With GW (G0W0@HSE06), we obtain for Rb<sub>2</sub>SrSn<sub>2</sub>S<sub>4</sub> (C2/m) ((001) in-plane biaxial strain of +2%) a calculated minimum direct band gap of 2.101 eV. Calculations on TiP2O6F2 (P-3) (at 0.5 GPa) with HSE06+D3 yield a calculated minimum direct band gap of 4.615 eV. Calculations on Li<sub>2</sub>CN<sub>2</sub> (I4/mmm) with DFT-PBEsol yield a calculated minimum direct band gap of 3.635 eV. Calculations on Ba<sub>2</sub>SOCl<sub>2</sub> (C2) with HSE12s yield a calculated minimum direct band gap of 3.686 eV. Calculations on Zr<sub>3</sub>Pt<sub>4</sub>As<sub>4</sub> (I-42m) (constrained to the Zr<sub>3</sub>Pt<sub>4</sub>Sb<sub>4</sub> lattice) with HISS yield a calculated minimum direct band gap of 0.931 eV and a harmonic mean of the directional hole effective masses of 0.269 m₀. Calculations on CdBiAsO<sub>5</sub> (P-1) ((001) in-plane biaxial strain of +3%) with DFT-PBEsol yield a calculated minimum direct band gap of 3.114 eV. Calculations on ordered In<sub>0.625</sub>Ga<sub>0.375</sub>Se<sub>0.875</sub>S<sub>0.125</sub> (P3m1) (under 1 GPa pressure) with rev-vdW-DF2 yield a calculated minimum direct band gap of 0.324 eV. Calculations on AgAuAl<sub>2</sub>S<sub>4</sub> (P222<sub>1</sub>) with TASK yield a calculated minimum direct band gap of 2.579 eV.